the reaction C2H5* → CH3CH* + H* on Cu(111); rev-vdW-DF2; length of the breaking C-H bond in the transition state 1.83 Å; ν‡ (magnitude of the imaginary frequency, fixed slab) 798 1/cm; net Bader charge of the adsorbate at the transition state -0.41 e; ΔE_ZPE‡ for the forward reaction -0.17 eV